Calculated properties

Crystal, Space group, Functional, Density of states at the Fermi level [per eV per atom]
ErAgGe, P-62m, r2SCAN meta-GGA, 0.099